First-principles data

According to r²SCAN, a (100) slab of LaCu$_2$Sn$_2$ in P4/nmm (film thickness 4.5 Å) (remark: doubtful: it includes the strain energy of another functional's geometry) has a surface energy of 0.96 J m-2. According to r²SCAN+rVV10, a neutral V-on-Nb antisite in VTaNbC3 in P3m1 (24-atom cell, from the pure elements) (remark: doubtful: it includes the strain energy of another functional's geometry) has a formation energy E$_f$ of 0.38 eV. According to GGA-PBEsol, the neutral oxygen self-interstitial in orthorhombic lanthanum dititanate in Cmc2$_1$ (supercell size: 44 atoms, reference: pure elements) has a formation energy E$_f$ of 1.01 eV. According to RPBE+D3, a (11-20) slab of hexagonal gallium monophosphide (film thickness 7.7 Å) has an EA of 3.67 eV. When GaP (F-43m) is measured, the electron affinity is 4 eV (300 K).